First-principles data

When a (210)-oriented surface of S2O5F2 [#114] is calculated with r2SCAN+rVV10, the E_surf is 0.12 J m⁻².
We ran r2SCAN meta-GGA on the (010) surface of YNiCu [Cmcm] (no spin) and found that its E_surf is 1.52 J m⁻².
When a (1-21)-oriented surface of Pt2Cu13 [#2] is calculated with r2SCAN meta-GGA, the E_surf is 1.57 J m⁻².
We ran r2SCAN+D4 on a (001)-oriented surface of Tb3NS3 [#62] and found that its E_surf is 0.68 J m⁻².
We ran r2SCAN meta-GGA on a (11-24)-oriented surface of NiAs-type chromium monoantimonide [#194] and found that its E_surf is 1.03 J m⁻².
We ran r2SCAN meta-GGA on a (213)-oriented surface of Ce3GeO8 [#121] and found that its E_surf is 1.12 J m⁻².
We ran r2SCAN+rVV10 on a (111)-oriented surface of La3AlO [#221] and found that its E_surf is 1.22 J m⁻².
When the (331) surface of Zn4OS3 [P-43m] is calculated with r2SCAN+rVV10 (remark: may be polar), the E_surf is 0.85 J m⁻².